Within rev-vdW-DF2, SiH₃Br(ads) on HfSi(210) (Si-term., b < c < a) (remark: some starts fell apart, so it may be short-lived) is found to have a shortest Si-Hf distance (adsorbate Si, surface Hf) of 2.65 Å, a shortest adsorbate-surface Si-Si bond length of 2.75 Å, a shortest H-Hf distance (adsorbate H, surface Hf) of 1.96 Å, a shortest Br-Hf distance (adsorbate Br, surface Hf) of 2.83 Å, a maximum Si–H bond distance in the adsorbate of 1.64 Å and a Si–Br bond length in the adsorbate of 2.58 Å.